formula	functional	valence offset (film less substrate) [eV]	conduction offset (film less substrate) [eV]
Sr$_2$Si(100)/YFeO$_3$(110)	r2SCAN+rVV10 with HSE06 band edges	2.36	-0.482
BiO$_2$(100)/MgNb$_2$O$_6$(100)	r2SCAN+rVV10 with HSE06 band edges	0.804	-2.07
ThO$_2$(111)/CaF$_2$(111)	r2SCAN+rVV10 with HSE06 band edges	2.60	-0.861
Pnnm OsP2(010) on R-3m Ba3V2O8(0001)	r2SCAN+rVV10 with HSE06 band edges	0.271	-3.69